First-principles data

orthorhombic Gd5Lu3O12 (#24)
functional: r2SCAN meta-GGA
gadolinium 5d occupation number per atom: 1.2
centre of gravity of the occupied Gd 5d states with respect to the top of the valence band: -2.29 eV
gadolinium 4f occupation number per atom: 7.1
centre of gravity of the occupied Gd 4f states with respect to the top of the valence band: -1.97 eV
lutetium 5d occupation number per atom: 1.2
centre of gravity of the occupied Lu 5d states with respect to the top of the valence band: -2.30 eV

orthorhombic Ag3OF2 (#62)
functional: r2SCAN meta-GGA
silver 4d occupation number per atom: 9.7
Ag 4d-band center vs. EF (occupied states): -2.56 eV
oxygen 2p occupation number per atom: 5.0
O 2p-band center vs. EF (occupied states): -3.48 eV
fluorine 2p occupation number per atom: 5.7
F 2p-band center vs. EF (occupied states): -4.40 eV

orthorhombic TaV14W (#65)
functional: r2SCAN meta-GGA
tantalum 5d occupation number per atom: 4.2
Ta 5d-band center vs. EF (occupied states): -1.97 eV
vanadium 3d occupation number per atom: 4.0
V 3d-band center vs. EF (occupied states): -1.40 eV
tungsten 5d occupation number per atom: 5.1
W 5d-band center vs. EF (occupied states): -2.17 eV

C15H14InNOS (P-1)
functional: r²SCAN+rVV10
indium 5p occupation number per atom: 1.0
centre of gravity of the occupied In 5p states with respect to the top of the valence band: -3.45 eV
carbon 2p occupation number per atom: 2.9
centre of gravity of the occupied C 2p states with respect to the top of the valence band: -4.93 eV
oxygen 2p occupation number per atom: 4.7
centre of gravity of the occupied O 2p states with respect to the top of the valence band: -4.05 eV

orthorhombic TiTaZn (#67)
functional: r2SCAN meta-GGA
titanium 3d occupation number per atom: 3.0
Ti 3d-band center vs. EF (occupied states): -1.36 eV
tantalum 5d occupation number per atom: 4.1
Ta 5d-band center vs. EF (occupied states): -1.76 eV
zinc 3d occupation number per atom: 10
Zn 3d-band center vs. EF (occupied states): -7.55 eV

orthorhombic Ba2Au5Ga4 (#69)
functional: r2SCAN meta-GGA
gallium 4p occupation number per atom: 2.5
Ga 4p-band center vs. EF (occupied states): -3.25 eV

C22H24Cd2N6O14 (P-1)
functional: r²SCAN+rVV10
nitrogen 2p occupation number per atom: 3.3
centre of gravity of the occupied N 2p states with respect to the top of the valence band: -4.85 eV
hydrogen 1s occupation number per atom: 0.5
centre of gravity of the occupied H 1s states with respect to the top of the valence band: -6.50 eV
cadmium 4d occupation number per atom: 10
centre of gravity of the occupied Cd 4d states with respect to the top of the valence band: -6.47 eV

monoclinic C5H11NO2S (#4)
functional: r²SCAN+rVV10
carbon 2p occupation number per atom: 2.8
centre of gravity of the occupied C 2p states with respect to the top of the valence band: -5.51 eV
hydrogen 1s occupation number per atom: 0.6
centre of gravity of the occupied H 1s states with respect to the top of the valence band: -6.06 eV
oxygen 2p occupation number per atom: 4.7
centre of gravity of the occupied O 2p states with respect to the top of the valence band: -3.29 eV

ErPtSn (P-62m)
functional: r2SCAN meta-GGA
tin 5p occupation number per atom: 2.9
Sn 5p-band center vs. EF (occupied states): -3.36 eV

TlOs(SO4)2 (C2/m)
functional: r2SCAN meta-GGA
sulfur 3p occupation number per atom: 1.2
centre of gravity of the occupied S 3p states with respect to the top of the valence band: -8.92 eV
oxygen 2p occupation number per atom: 4.6
centre of gravity of the occupied O 2p states with respect to the top of the valence band: -5.62 eV

tetragonal YbPd2Ge2 (#139)
functional: r2SCAN meta-GGA
ytterbium 5d occupation number per atom: 1.7
Yb 5d-band center vs. EF (occupied states): -3.99 eV
ytterbium 4f occupation number per atom: 13.7
Yb 4f-band center vs. EF (occupied states): -0.31 eV
palladium 4d occupation number per atom: 9.3
Pd 4d-band center vs. EF (occupied states): -3.62 eV

orthorhombic SrBi2Se4 (#63)
functional: r²SCAN+rVV10
bismuth 6s occupation number per atom: 2.0
centre of gravity of the occupied Bi 6s states with respect to the top of the valence band: -10.18 eV
bismuth 6p occupation number per atom: 2.3
selenium 4p occupation number per atom: 4.8
centre of gravity of the occupied Se 4p states with respect to the top of the valence band: -1.92 eV

monoclinic Ir2Zn5 (#15)
functional: r2SCAN meta-GGA
iridium 5d occupation number per atom: 8.6
Ir 5d-band center vs. EF (occupied states): -2.57 eV
zinc 3d occupation number per atom: 10
Zn 3d-band center vs. EF (occupied states): -7.40 eV

rhombohedral SrFe3(CO3)4 (#146)
functional: r²SCAN+U
iron 3d occupation number per atom: 6.2
centre of gravity of the occupied Fe 3d states with respect to the top of the valence band: -3.29 eV
carbon 2p occupation number per atom: 1.4
centre of gravity of the occupied C 2p states with respect to the top of the valence band: -7.68 eV
oxygen 2p occupation number per atom: 4.9
centre of gravity of the occupied O 2p states with respect to the top of the valence band: -4.84 eV

monoclinic La4IrTeS2 (#10)
functional: r²SCAN+rVV10
tellurium 5s occupation number per atom: 1.5
Te 5s-band center vs. EF (occupied states): -11.92 eV
tellurium 5p occupation number per atom: 4.3
Te 5p-band center vs. EF (occupied states): -3.66 eV
sulfur 3p occupation number per atom: 4.6
S 3p-band center vs. EF (occupied states): -4.24 eV

Na5Li3Cl8 (R-3m)
functional: r2SCAN meta-GGA
chlorine 3p occupation number per atom: 5.8
centre of gravity of the occupied Cl 3p states with respect to the top of the valence band: -0.94 eV

monoclinic CoRh2Ir (#8)
functional: r2SCAN meta-GGA
cobalt 3d occupation number per atom: 7.6
Co 3d-band center vs. EF (occupied states): -2.74 eV
rhodium 4d occupation number per atom: 8.2
Rh 4d-band center vs. EF (occupied states): -3.17 eV
iridium 5d occupation number per atom: 7.8
Ir 5d-band center vs. EF (occupied states): -3.71 eV

W8Mo (I4/mmm)
functional: r2SCAN meta-GGA
tungsten 5d occupation number per atom: 4.9
W 5d-band center vs. EF (occupied states): -3.25 eV
molybdenum 4d occupation number per atom: 5.2
Mo 4d-band center vs. EF (occupied states): -3.14 eV

C13H15NO4S (P21)
functional: r²SCAN+rVV10
carbon 2p occupation number per atom: 2.6
centre of gravity of the occupied C 2p states with respect to the top of the valence band: -5.12 eV
hydrogen 1s occupation number per atom: 0.7
centre of gravity of the occupied H 1s states with respect to the top of the valence band: -5.42 eV
oxygen 2p occupation number per atom: 4.3
centre of gravity of the occupied O 2p states with respect to the top of the valence band: -4.50 eV

tetragonal Zr5Al2Sb (#140)
functional: r2SCAN meta-GGA
antimony 5p occupation number per atom: 3.6
Sb 5p-band center vs. EF (occupied states): -3.49 eV

cubic Hf3InB (#221)
functional: r2SCAN meta-GGA
hafnium 5d occupation number per atom: 2.9
Hf 5d-band center vs. EF (occupied states): -2.37 eV
indium 5s occupation number per atom: 1.1
In 5s-band center vs. EF (occupied states): -6.35 eV
indium 5p occupation number per atom: 2.6
In 5p-band center vs. EF (occupied states): -2.44 eV

Ta2Ni9Ga (P4/mmm)
functional: r2SCAN meta-GGA
gallium 4p occupation number per atom: 2.7
Ga 4p-band center vs. EF (occupied states): -4.56 eV

(I2)(AsF6) (C2/m)
functional: r²SCAN+rVV10
fluorine 2p occupation number per atom: 5.6
centre of gravity of the occupied F 2p states with respect to the top of the valence band: -4.25 eV

monoclinic Ba5LaO6 (#12)
functional: r2SCAN meta-GGA
oxygen 2p occupation number per atom: 5.2
O 2p-band center vs. EF (occupied states): -4.12 eV

orthorhombic La3Pd4 (#63)
functional: r2SCAN meta-GGA
lanthanum 5d occupation number per atom: 2.1
La 5d-band center vs. EF (occupied states): -2.23 eV
lanthanum 4f occupation number per atom: 0.2
La 4f-band center vs. EF (occupied states): -2.37 eV
palladium 4d occupation number per atom: 9.2
Pd 4d-band center vs. EF (occupied states): -3.15 eV

PuH2CP2O6 (C2/m)
functional: r²SCAN+U
plutonium 6d occupation number per atom: 1.3
centre of gravity of the occupied Pu 6d states with respect to the top of the valence band: -3.84 eV
plutonium 5f occupation number per atom: 4.7
centre of gravity of the occupied Pu 5f states with respect to the top of the valence band: -1.38 eV
hydrogen 1s occupation number per atom: 0.6
centre of gravity of the occupied H 1s states with respect to the top of the valence band: -4.41 eV

orthorhombic Ca2NiRuSn4 (#38)
functional: r2SCAN meta-GGA
nickel 3d occupation number per atom: 9.0
Ni 3d-band center vs. EF (occupied states): -1.89 eV
ruthenium 4d occupation number per atom: 7.8
Ru 4d-band center vs. EF (occupied states): -1.93 eV
tin 5s occupation number per atom: 1.5
Sn 5s-band center vs. EF (occupied states): -7.65 eV

C8H16CoO12 (P-1)
functional: r²SCAN+U+rVV10
cobalt 3d occupation number per atom: 7.2
centre of gravity of the occupied Co 3d states with respect to the top of the valence band: -2.87 eV
hydrogen 1s occupation number per atom: 0.4
centre of gravity of the occupied H 1s states with respect to the top of the valence band: -8.09 eV
carbon 2p occupation number per atom: 2.3
centre of gravity of the occupied C 2p states with respect to the top of the valence band: -5.68 eV

orthorhombic La2In2Sn (#63)
functional: r2SCAN meta-GGA
lanthanum 5d occupation number per atom: 2.1
La 5d-band center vs. EF (occupied states): -1.58 eV
lanthanum 4f occupation number per atom: 0.1
La 4f-band center vs. EF (occupied states): -1.30 eV
indium 5s occupation number per atom: 1.0
In 5s-band center vs. EF (occupied states): -6.09 eV

orthorhombic BaCu2GeS4 (#23)
functional: r2SCAN meta-GGA
germanium 4p occupation number per atom: 2.2
sulfur 3p occupation number per atom: 4.9
centre of gravity of the occupied S 3p states with respect to the top of the valence band: -3.76 eV

monoclinic Zn4Si2O7(OH)2 (#8)
functional: r2SCAN meta-GGA
zinc 3d occupation number per atom: 9.9
centre of gravity of the occupied Zn 3d states with respect to the top of the valence band: -3.72 eV
hydrogen 1s occupation number per atom: 0.3
centre of gravity of the occupied H 1s states with respect to the top of the valence band: -5.63 eV
silicon 3p occupation number per atom: 0.9
centre of gravity of the occupied Si 3p states with respect to the top of the valence band: -4.27 eV

orthorhombic TlCeMnS3 (#62)
functional: r2SCAN meta-GGA
thallium 6s occupation number per atom: 1.9
centre of gravity of the occupied Tl 6s states with respect to the top of the valence band: -5.18 eV
thallium 6p occupation number per atom: 0.9
cerium 5d occupation number per atom: 1.7
cerium 4f occupation number per atom: 1.2
centre of gravity of the occupied Ce 4f states with respect to the top of the valence band: -0.27 eV